Formula, System, Theory, Remark, ΔE‡ relative to the separated reactants [eV], Reaction barrier from the adsorbed state [eV]
bare Ru(0001), "reaction [C2H5S]* + HfCl4 → Cl* + [C2H5S]HfCl3 at a full inhibitor layer of ethanethiol (bound by EtSH → C2H5S* + ½ H2; 6.3 per nm²), 1.57 nm² cell", rev-vdW-DF2//r2SCAN+rVV10, "not checked against measurements; from a constrained structure, not a true saddle", 1.55, 1.83
beta-Si₃N₄ (0001) with 6.0 OH and 6.0 NH groups per nm², "reaction O-[C4H12NSi]* + Ru(EtCp)2 → O-Ru(EtCp)* + [C4H12NSi]EtCp (Ru(EtCp)2 = bis(ethylcyclopentadienyl)ruthenium) at a full inhibitor layer of bis(dimethylamino)dimethylsilane (bound by SiMe2(NMe2)2 + H* → SiC4H12N* + C2H7N; 2.0 per nm²), 1.50 nm² cell", rev-vdW-DF2//r2SCAN+rVV10, "not checked against measurements; from a constrained structure, not a true saddle; the slab has a lower form", 7.75, 8.28